Formula & System & Method & Remark & d$_{min}$(H_molecule–O_surface) [angstrom] & q$_{Bader}$ of the adsorbed molecule [e] \\
\hline
amorphous SiO$_{2}$ with 4.1×10¹⁴ OH/cm² & H2 adsorbed on a full inhibitor layer of acetic acid (bound by AcOH + OH* → C2H3O2* + H2O; 3.4 per nm²), 1.45 nm² cell & r²SCAN+rVV10 & one patch of a glass that a learned potential made; the slab has a lower form & 2.68 & 0.00 \\